{"formula": "fluorinated monoclinic HfO2(-111), with 18.3 F per nm²", "case": "one impact of a neutral 25 eV Ar atom, incident at 55° from the normal, on a line that passes 1.85 Å from F 1.2 Å above the top and 0.91 Å from F 0.9 Å above the top, slab at 0 K", "xc": "r²SCAN molecular dynamics", "remark": "the total energy wasn't well conserved; one trajectory, not a mean", "residual kinetic energy of the retained atoms when the run ends at 280 fs [eV]": 6.98, "net potential energy gained by the end of the 280 fs simulation [eV]": 9.03, "energy extracted by the damping forces emulating the rest of the solid over the whole 280 fs run [eV]": 6.45}